At the HSE level, Al on Mg's site next to a vacancy of Mg in MgO in Fm-3m (in its lowest form at each charge) (remark: not checked against measurements) shows a relaxation volume (charge 0) of -2.7 Å³.
At the r²SCAN level, the Ge-Cu pair (Ge$_{\mathrm{Si}}$–Cu$_{\mathrm{i}}$) in alpha-quartz SiO$_2$ in P3$_2$21, trigonal (energetically preferred configuration in each charge state) (remark: not checked against measurements) shows a relaxation volume (charge +1, Fermi level at the valence band top) of 11.0 Å³, a relaxation volume (charge +1, Fermi level at the conduction band bottom) of 25.9 Å³, a slope of the formation energy with tensile biaxial strain in the (001) plane (charge +1, Fermi level at the valence band top) of -53 meV/%, a slope of the formation energy with tensile strain under uniaxial stress along [100] (charge +1, Fermi level at the valence band top, minimum over orientations) of -37 meV/% and a slope of the formation energy with tensile strain under uniaxial stress along [100] (charge +1, Fermi level at the valence band top, maximum over orientations) of -13 meV/%.
According to RPBE, a substitutional P impurity in bcc Ta (remark: the same calculation in PBEsol missed its lab check) has a relaxation volume of -5.9 Å³, a slope of the formation energy with tensile biaxial strain in the (110) plane of 67 meV/% and a slope of the formation energy with tensile strain under uniaxial stress along [100] of 17 meV/%.
At the r²SCAN level, fluorine trapped by the silicon vacancy in Ir1 Si1 in Pnma, orthorhombic (fluorine with 4 Ir in its first coordination shell) (remark: rough, from a coarse k-mesh) shows a relaxation volume of 0.4 Å³.
According to HSE, Rh on Ga's site in zinc-blende GaAs in F-43m (in its lowest form at each charge) (remark: the spin is unsure) has a relaxation volume (charge 0) of -3.0 Å³, a slope of the formation energy with tensile biaxial strain in the (001) plane (charge 0, minimum over orientations) of -52 meV/%, a slope of the formation energy with tensile biaxial strain in the (001) plane (charge 0, maximum over orientations) of 49 meV/%, a slope of the formation energy with tensile strain under uniaxial stress along [110] (charge 0, minimum over orientations) of -26 meV/% and a slope of the formation energy with tensile strain under uniaxial stress along [110] (charge 0, maximum over orientations) of 24 meV/%.
At the r²SCAN level, a substitutional Cr impurity at the In site in In1 P1 (energetically preferred configuration in each charge state) shows a relaxation volume (charge -1, Fermi level at the valence band top) of -9.6 Å³, a relaxation volume (charge -1, Fermi level at the conduction band bottom) of -23.3 Å³, a slope of the formation energy with tensile biaxial strain in the (001) plane (charge -1, Fermi level at the valence band top, minimum over orientations) of -21 meV/%, a slope of the formation energy with tensile biaxial strain in the (001) plane (charge -1, Fermi level at the valence band top, maximum over orientations) of 67 meV/%, a slope of the formation energy with tensile strain under uniaxial stress along [110] (charge -1, Fermi level at the valence band top, minimum over orientations) of -11 meV/% and a slope of the formation energy with tensile strain under uniaxial stress along [110] (charge -1, Fermi level at the valence band top, maximum over orientations) of 33 meV/%.
According to GGA-PBEsol, Ga on Au's site next to a vacancy of Au in Au in Fm-3m (in the lowest form on its migration path) (remark: a rival form or path lies close; this method missed its lab check) has a relaxation volume of -8.6 Å³.
According to DD-r²SCAN, the Mg-O pair (Mg$_{\mathrm{C}}$–O$_{\mathrm{C}}$) in diamond (C) (energetically preferred configuration in each charge state) has a relaxation volume (charge -2, Fermi level at the valence band top) of 12.4 Å³, a relaxation volume (charge -2, Fermi level at the conduction band bottom) of 10.7 Å³, a slope of the formation energy with tensile biaxial strain in the (001) plane (charge -2, Fermi level at the valence band top, minimum over orientations) of -781 meV/%, a slope of the formation energy with tensile biaxial strain in the (001) plane (charge -2, Fermi level at the valence band top, maximum over orientations) of -384 meV/%, a slope of the formation energy with tensile strain under uniaxial stress along [110] (charge -2, Fermi level at the valence band top, minimum over orientations) of -472 meV/% and a slope of the formation energy with tensile strain under uniaxial stress along [110] (charge -2, Fermi level at the valence band top, maximum over orientations) of -151 meV/%.
At the HSE level, a substitutional Cu impurity at the B site in c-BAs (energetically preferred configuration in each charge state) (remark: the spin is unsure; not checked against measurements) shows a relaxation volume (charge 0) of 11.5 Å³, a slope of the formation energy with tensile biaxial strain in the (001) plane (charge 0, minimum over orientations) of -199 meV/%, a slope of the formation energy with tensile biaxial strain in the (001) plane (charge 0, maximum over orientations) of -139 meV/%, a slope of the formation energy with tensile strain under uniaxial stress along [110] (charge 0, minimum over orientations) of -147 meV/% and a slope of the formation energy with tensile strain under uniaxial stress along [110] (charge 0, maximum over orientations) of -49 meV/%.
According to r²SCAN, interstitial Ni in Ga1 P1 (in the lowest-energy configuration along its migration path) (remark: not checked against measurements) has a relaxation volume (charge 0) of 5.9 Å³.
At the r²SCAN level, the Hf-Si pair (Hf$_{\mathrm{Si}}$–Si$_{\mathrm{N}}$) in β-Si$_3$N$_4$ (energetically preferred configuration in each charge state) (remark: not checked against measurements) shows a relaxation volume (charge -2, Fermi level at the valence band top) of 14.8 Å³ and a relaxation volume (charge -2, Fermi level at the conduction band bottom) of 10.2 Å³.
At the r²SCAN level, one excess Ti atom in Al3 Ti1 in I4/mmm, tetragonal (on the Al sublattice, displacing the host Al, D0_22 type) (remark: a host atom left its site as it relaxed) shows a relaxation volume (256-site supercell) of 26.7 Å³ and a distance from the defect atom to the nearest Al atom of 2.47 Å.
According to r²SCAN, the C-vacancy pair (C$_{\mathrm{i}}$–V$_{\mathrm{Ca}}$) in Ca1 Si1 in Cmcm, orthorhombic (in a hole beside the vacant site) has a relaxation volume (192-site supercell) of 17.9 Å³, a distance from the defect atom to the nearest Si atom of 1.74 Å, a distance from the C defect atom to the center of the vacant site of 3.32 Å and a Bader charge of the C defect atom of -2.59 e.
At the DD-r²SCAN level, the La-Sc pair (La$_{\mathrm{Zr}}$–Sc$_{\mathrm{Hf}}$) in ordered Hf$_{0.5}$Zr$_{0.5}$O$_2$ in Pc, monoclinic (ordered alloy, ground-state structure in each charge state) (remark: not checked against measurements) shows a relaxation volume (charge 0) of 12.8 Å³, a slope of the formation energy with tensile biaxial strain in the (001) plane (charge 0) of -197 meV/% and a slope of the formation energy with tensile strain under uniaxial stress along [100] (charge 0) of -76 meV/%.
According to r²SCAN, the Ca-Ti pair (Ca$_{\mathrm{Hf}}$–Ti$_{\mathrm{Hf}}$) in monoclinic HfO$_2$ in P2$_1$/c, monoclinic (energetically preferred configuration in each charge state) (remark: not checked against measurements) has a relaxation volume (charge -2, Fermi level at the valence band top) of 6.2 Å³, a relaxation volume (charge -2, Fermi level at the conduction band bottom) of 4.5 Å³, a slope of the formation energy with tensile biaxial strain in the (001) plane (charge -2, Fermi level at the valence band top) of -90 meV/% and a slope of the formation energy with tensile strain under uniaxial stress along [100] (charge -2, Fermi level at the valence band top) of -107 meV/%.
According to r²SCAN, the Ca-Mg pair (Ca$_{\mathrm{Ga}}$–Mg$_{\mathrm{Ga}}$) in β-Ga$_2$O$_3$ (energetically preferred configuration in each charge state) (remark: the pair may not be bound; not checked against measurements) has a relaxation volume (charge -2, Fermi level at the valence band top) of 16.6 Å³, a relaxation volume (charge -2, Fermi level at the conduction band bottom) of 2.1 Å³, a slope of the formation energy with tensile biaxial strain in the (001) plane (charge -2, Fermi level at the valence band top) of -300 meV/% and a slope of the formation energy with tensile strain under uniaxial stress along [100] (charge -2, Fermi level at the valence band top) of -71 meV/%.
According to r²SCAN, the Bi-F pair (Bi$_{\mathrm{Si}}$–F$_{\mathrm{i}}$) in Si (energetically preferred configuration in each charge state) (remark: the pair may not be bound) has a relaxation volume (charge +2, Fermi level at the valence band top) of 29.5 Å³, a relaxation volume (charge +2, Fermi level at the conduction band bottom) of 23.9 Å³, a slope of the formation energy with tensile biaxial strain in the (001) plane (charge +2, Fermi level at the valence band top, minimum over orientations) of -230 meV/%, a slope of the formation energy with tensile biaxial strain in the (001) plane (charge +2, Fermi level at the valence band top, maximum over orientations) of -219 meV/%, a slope of the formation energy with tensile strain under uniaxial stress along [110] (charge +2, Fermi level at the valence band top, minimum over orientations) of -150 meV/% and a slope of the formation energy with tensile strain under uniaxial stress along [110] (charge +2, Fermi level at the valence band top, maximum over orientations) of -63 meV/%.
According to HSE, N on O's site next to a vacancy of O in cubic Y2O3 in Ia-3 (in the lowest form on its migration path) (remark: a rival form or path lies close; not checked against measurements) has a relaxation volume (charge -1, Fermi level at the valence band top) of 5.4 Å³ and a relaxation volume (charge -1, Fermi level at the conduction band bottom) of 0.8 Å³.
According to HSE, interstitial vanadium (V, which isn't a vacancy) in Si2N2O in Cmc21 (in the lowest form on its migration path) (remark: a rival form or path lies close; not checked against measurements) has a relaxation volume (charge +2, Fermi level at the valence band top) of -7.9 Å³ and a relaxation volume (charge +2, Fermi level at the conduction band bottom) of 10.7 Å³.
According to DD-r²SCAN, the Bi-P pair (Bi$_{\mathrm{Ge}}$–P$_{\mathrm{Ge}}$) in Ge (energetically preferred configuration in each charge state) (remark: the pair may not be bound) has a relaxation volume (charge +2, Fermi level at the valence band top) of 16.1 Å³, a relaxation volume (charge +2, Fermi level at the conduction band bottom) of 31.6 Å³, a slope of the formation energy with tensile biaxial strain in the (001) plane (charge +2, Fermi level at the valence band top) of -97 meV/% and a slope of the formation energy with tensile strain under uniaxial stress along [110] (charge +2, Fermi level at the valence band top) of -48 meV/%.
At the HSE level, the Ca-Ca pair (Ca$_{\mathrm{Al}}$–Ca$_{\mathrm{Al}}$) in Al1 N1 (energetically preferred configuration in each charge state) (remark: the spin is unsure; not checked against measurements) shows a relaxation volume (charge +1, Fermi level at the valence band top) of 24.2 Å³, a relaxation volume (charge +1, Fermi level at the conduction band bottom) of 31.2 Å³, a slope of the formation energy with tensile biaxial strain in the (001) plane (charge +1, Fermi level at the valence band top) of -483 meV/%, a slope of the formation energy with tensile strain under uniaxial stress along [100] (charge +1, Fermi level at the valence band top, minimum over orientations) of -181 meV/% and a slope of the formation energy with tensile strain under uniaxial stress along [100] (charge +1, Fermi level at the valence band top, maximum over orientations) of -157 meV/%.
According to r²SCAN, interstitial Au in anatase TiO2 in I41/amd (in the lowest form on its migration path) (remark: not checked against measurements) has a relaxation volume (charge +1, Fermi level at the valence band top) of 12.0 Å³ and a relaxation volume (charge +1, Fermi level at the conduction band bottom) of 11.5 Å³.
At the r²SCAN level, iodine trapped by the nitrogen vacancy in Hf1 N1 in Fm$\bar{3}$m, cubic (I coordination: 6 Hf + 12 N) (remark: rough, from a coarse k-mesh) shows a relaxation volume of 23.9 Å³.
According to DD-r²SCAN, Si on C's site next to Si on C's site in 4H-SiC in P63mc (in its lowest form at each charge) (remark: not checked against measurements) has a relaxation volume (charge +1, Fermi level at the valence band top) of 29.0 Å³, a relaxation volume (charge +1, Fermi level at the conduction band bottom) of 29.4 Å³, a slope of the formation energy with tensile biaxial strain in the (001) plane (charge +1, Fermi level at the valence band top) of -703 meV/%, a slope of the formation energy with tensile strain under uniaxial stress along [100] (charge +1, Fermi level at the valence band top, minimum over orientations) of -344 meV/% and a slope of the formation energy with tensile strain under uniaxial stress along [100] (charge +1, Fermi level at the valence band top, maximum over orientations) of -154 meV/%.